When adsorbed TiCl4 on Si–Ti-terminated C54-TiSi2(131) (lattice constants ordered a < b < c) is calculated with detailed balance with unit sticking on RPBE//rev-vdW-DF2 (remark: the same calculation in rev-vdW-DF2 missed its lab check on binding energies), the log10 of the desorption rate constant in s⁻¹ (200 °C) is 1.8, the log10 of the desorption rate constant in s⁻¹ (300 °C) is 4.4 and the log10 of the desorption rate constant in s⁻¹ (400 °C) is 6.3. We ran detailed balance with unit sticking on optB88-vdW//rev-vdW-DF2 on Si-terminated hexagonal MoSi2(10-11) with adsorbed I2 (remark: the same calculation in rev-vdW-DF2 missed its lab check on binding energies; some starts fell apart, so it may be short-lived) and found that its log10 of the desorption rate constant in s⁻¹ (200 °C) is 5.5, its log10 of the desorption rate constant in s⁻¹ (300 °C) is 7.2 and its log10 of the desorption rate constant in s⁻¹ (400 °C) is 8.4. When RhH(PF3)4 adsorbed on the Rh(111) surface is calculated with detailed balance with unit sticking on r²SCAN+rVV10//rev-vdW-DF2 (remark: the same calculation in rev-vdW-DF2 missed its lab check on binding energies; an adsorbed state has a lower form, perhaps behind a barrier; the slab's lower magnetic state isn't used), the log10 of the desorption rate constant in s⁻¹ (200 °C) is -3.6, the log10 of the desorption rate constant in s⁻¹ (300 °C) is 0.4 and the log10 of the desorption rate constant in s⁻¹ (400 °C) is 3.2. We ran detailed balance with unit sticking on rev-vdW-DF2 on CH3I on the Co/Si-terminated (110) surface of CoSi2 (remark: this method missed its lab check on binding energies) and found that its log10 of the desorption rate constant in s⁻¹ (200 °C) is 7.1, its log10 of the desorption rate constant in s⁻¹ (300 °C) is 8.5 and its log10 of the desorption rate constant in s⁻¹ (400 °C) is 9.4.